Crystal	Case	Method	Remark	Final-state energy relative to the isolated neutral passivated site and gas-phase H<sub>2</sub> [eV]
Si dangling bond back-bonded to three C atoms near the SiO<sub>2</sub>/4H-SiC(11-20) interface	0.8 Å into the 4H-SiC from interface 1, total charge 0, reaction: Si-H + H′2 → Si-H′ + HH′	HSE06	one path at one site in one model; an end point may not be fully relaxed; the products have a lower arrangement; this method missed its lab check	0.22